Calculated properties

Calculations on the aqueous reaction H2O + SiH3(OSiH3) → SiH3(OH) + SiH3(OH) (non-ionized species at 1 mol·L⁻¹ in pure water, solvent not modeled explicitly) with PBE0-D3(BJ)/SMD//B3LYP-D4 (remark: checked against only a few measurements) yield a Gibbs energy of reaction at 25 °C of 6.6 kJ/mol. Calculations on an In atom (bonded to 6 O; 2.68 Å from the defect) at interstitial H (charge +1; as a hydroxyl; nearest metals In at 2.6 Å, In at 2.7 Å, In at 2.7 Å, Zn at 2.7 Å and Zn at 3.6 Å) in low-density amorphous InGaZnO4 (5.24 g/cm³) with r2SCAN (remark: not checked against measurements; a learned potential made the glass; without the cell's charged background, about 0.2 eV higher per unit of positive charge; with the core hole its sign may differ) yield an initial-state In 1s binding-energy shift (relative to its element's mean in the defect-free film) of 0.16 eV and an initial-state In 1s binding-energy shift (relative to the same atom without the defect) of 0.45 eV. With r2SCAN+rVV10 on rescaled PBEsol geometries, we obtain for the (2 -1 1) surface of RuAl in Pm-3m (unreconstructed, vicinal to Al-ended (100), second lowest-energy edge termination in PBEsol at midway chemical potentials, whose least coordinated atom is Al with 4 neighbours, with 1 more Al atom per period than the crystal and its terraces would have) (remark: not checked against measurements) a work function of 4.2 eV. Calculations on an O atom (bonded to 4 Zn; 3.16 Å from the defect) at interstitial H (charge +1; as a hydroxyl; nearest metals Zn at 2.3 Å, Zn at 2.4 Å, Zn at 2.5 Å, Zn at 2.7 Å and Zn at 2.7 Å) in amorphous ternary oxide containing gallium and zinc in a mole ratio of 1 to 5 with HSE06 on r2SCAN geometries (remark: such values missed their lab check; a learned potential made the glass; includes a lasting rearrangement of the glass) yield a quadrupole coupling C_Q of ¹⁷O of 2.30 MHz. With r2SCAN + one-dimensional multiphonon theory with HSE06 coupling, we obtain for an osmium-for-silicon substitution (Os_Si) in beta-Si3N4 (overall spin moment 1 μB when the defect charge is -1, 0 μB when it is -2, metastable arrangement when it is -1) (remark: one charge is never the lowest (negative U); the spin is unsure; from an extrapolated curve; other routes probably dominate; such values missed their lab check badly, and real capture can be far faster) a direct multiphonon capture cross-section at 300 K (hole capture at charge -2) of 2.8e-15 cm². Calculations on HfCl4 adsorbed on a full inhibitor layer of trimethoxy(propyl)silane (bound by Si(nPr)(OMe)3 + H* → SiC5H13O2* + CH4O; 2.3 per nm²) on hydroxylated m-ZrO2(-111) with 4.5 bridging OH/nm² (slab cell with a surface area of 1.33 nm²) with transition-state theory on ωB97M-V//r2SCAN+rVV10 (remark: not checked against measurements; with estimated vibrations) yield a log10 of the rate constant of molecular desorption in s⁻¹ (150 °C) of 12.5. With DD-PBE0, we obtain for N_O in amorphous In-Zn oxide (In:Zn = 1:3) (O site, d(O–Zn) = 1.97, 1.99, 2.06 Å and d(O–In) = 2.22 Å in the defect-free cell) (remark: a learned potential made the glass; not checked against measurements, and a related check on crystals missed; a single hole may be bound too weakly; one site in one model) a transition level below conduction band (+1/0) of 0.94 eV, a transition level below conduction band (0/-1) of 1.19 eV, a transition level above valence band (+1/0) of 1.91 eV and a transition level above valence band (0/-1) of 1.66 eV. With transition-state theory on RPBE//r2SCAN+rVV10, we obtain for the reaction Si2H6(g) → SiH3* + SiH3* (dissociative adsorption) at the two atoms of one dimer (bare Si and bare Si) on H-passivated Si0.5Ge0.5(001)-2×1, except at the reaction site (lateral cell area of 2.46 nm²) (remark: r2SCAN+rVV10 missed its lab check on barriers; one random arrangement of the alloy) a log10 of the rate of crossing the barrier in s⁻¹ (from the gas at 1 Torr, per free site, 400 °C) of -5.1, a log10 of the rate of crossing the barrier in s⁻¹ (from the gas at 1 Torr, per free site, 600 °C) of -3.5, a log10 of the rate of crossing the barrier in s⁻¹ (from the gas at 1 Torr, per free site, 800 °C) of -2.5 and a log10 of the rate of crossing the barrier in s⁻¹ (from the gas at 1 Torr, per free site, 1000 °C) of -1.7. Calculations on the reaction N(surface) + 3 HCl(g) → 3 Cl(surface) + NH3(g) on initially clean (10-10) surface of AlN after 3.2 N per nm² have each been replaced by 3 Cl (A = 0.93 nm² per surface cell) with r2SCAN+rVV10 (remark: not checked against measurements) yield a mean reaction energy (from zero up to this coverage) of -4.35 eV and a mean reaction energy (from 2.2 per nm² up to this coverage) of -2.75 eV. With r2SCAN on r2SCAN+rVV10 geometries, we obtain for one N2 molecule in amorphous SiO2 of ordinary density, built by bond switching (at one cell's bottleneck, in a ring of 7 Si and 7 O atoms, centred 2.38 Å from the nearest atom of the undisturbed glass, closest contact N to O 2.55 Å) (remark: the same calculation in r2SCAN+rVV10 missed its lab check on average over such films; the glass is a bond-switching model) a barrier to permeation (highest point of the easiest path through the glass, relative to the free gas) of 0.81 eV and a barrier to diffusion (highest point of the easiest path through the glass, relative to the lowest site) of 0.85 eV. With rev-vdW-DF2, we obtain for an ordered monolayer of the carboxylic acid C9H18O2 (R-COOH → RCOO* + ½ H2, R = octyl) on pristine (110) facet of Mo (surface density 4.77 molecules per nm², 1 in each cell) (remark: this kind of calculation missed its lab check; a carboxylate has bent over, and binds through its carbon too) a monolayer thickness (from the uncoated surface's top atom to the molecules', not counting H) of 10.2 Å. With transition-state theory on RPBE with r2SCAN+rVV10's prefactor, we obtain for the Mo monomer on Ru(0001) with a quarter of the first-layer atoms replaced by Au (remark: not checked against measurements; the added element's arrangement is assumed) a rate per path of hopping in the easiest direction (25 °C) of 4.3e-18 s⁻¹, a rate per path of hopping in the easiest direction (100 °C) of 4.8e-12 s⁻¹, a rate per path of hopping in the easiest direction (250 °C) of 3.7e-05 s⁻¹ and a rate per path of hopping in the easiest direction (400 °C) of 0.25 s⁻¹. Calculations on Ru dissolved in hexagonal ZrB2 in P6/mmm, no. 191 (Δμi ≤ 0 and vacancy E_f ≥ 0 as the only bounds on the rich limits, no limits from other compounds) with optB86b-vdW on r2SCAN geometries (remark: the same calculation in r2SCAN missed its lab check; may not be converged with the cell's size; this route is in doubt) yield an equilibrium activation energy of diffusion by Zr vacancies, from its most stable site (Zr-rich) of 10.13 eV and an equilibrium activation energy of diffusion by Zr vacancies, from its most stable site (B-rich) of 6.68 eV. Calculations on a vacancy on P's site in zinc-blende InP in F-43m (charge +1, no free-carrier scattering, 1e20 defects/cm³) with HSE06 (partly with r2SCAN force constants) + T-matrix and Boltzmann transport (remark: the same calculation in r2SCAN missed its lab check on dopants that give free carriers; the defect's scattering is probably a little low; a lower structure may have been missed; this charge state may not be the stable one) yield a mean phonon-defect scattering rate (0.5 THz) of 0.38 ns⁻¹, a mean phonon-defect scattering rate (1 THz) of 65 ns⁻¹, a mean phonon-defect scattering rate (1.5 THz) of 53 ns⁻¹, a mean phonon-defect scattering rate (2 THz) of 53 ns⁻¹ and a mean phonon-defect scattering rate (3 THz) of 77 ns⁻¹. With HSE06-D3(BJ)//r2SCAN+rVV10, we obtain for the reaction Zr* + 4 F* + 3 SiCl4(g) → Zr vacancy + ZrFCl3(g) + 3 SiFCl3(g) at a top Zr atom (originally bonded to already come out onto the surface, 6.4 Å from its site, and has 6 F) on fluorinated monoclinic ZrO2(-111), with 18.0 F per nm² (in a rebuilt form of the surface, 1.33 nm² cell) (remark: r2SCAN+rVV10 missed its lab check on which materials etch; the surface has many rebuilt forms, and lower ones may exist; the surface is metastable, as it has a lower form) an overall reaction energy per atom removed of 1.59 eV. With optB88-vdW//rev-vdW-DF2, we obtain for Al(acac)(CH3CH(CH2)CH3)2 on the mixed Al/Rh termination of RhAl(110) (acac: acetylacetonate) (remark: the same calculation in rev-vdW-DF2 missed its lab check) an adsorption energy (negative if bound) of -1.84 eV and a formation energy (against Al(s), CH4(g), H2O(g) and H2(g)) of 6.29 eV.